Crystal  System  Theory  Remark  a_iso(⁹¹Zr) [MHz]
monoclinic zirconium(IV) oxide  H interstitial, charge 0, spin 1/2, about C1 symmetry, nucleus: Zr with 7 O at 2.05 to 2.29 Å, 3.32 Å from the atom with the most spin  PBEsol on HSE06 geometries  hardly checked against measurements for such a metal; this charge is never the stable one; much of the isotropic part may be the PAW potential's error; the isotropic part is numerically unsure by about 3 MHz; the orbital term is left out, and may be large; the isotropic part lacks core polarization  8.53